Calculated properties

Formula, Space group, Theory, Result
KMg2Cd2As3, "R-3m, No. 166", DFT (r2SCAN), computed lowest direct band-gap energy E_dir 0.606 eV
Ag2PbSnCl6, R3, DFT (LDA), modulus of rigidity (Hill average) 4.48 GPa; aggregate Young's modulus Y (VRH) 12.78 GPa; elastic constant C11 54.81 GPa; elastic constant C12 48.56 GPa; elastic constant C13 26.57 GPa; elastic constant C33 22.39 GPa